Calculated properties

## Hg6S5Se (C222)
PET-OMat-S (machine-learned potential) results
remark: without LO-TO splitting
highest phonon wavenumber at q = 0 (without LO–TO splitting): 250 cm^-1